When Ba₅In₃HfTa₃O₁₈ (space group #12) is calculated with r2SCAN, the B_0 is 164 GPa.

We ran PBEsol on Hf₂TaWC₄ (space group #194) and found that its B_0 is 311 GPa.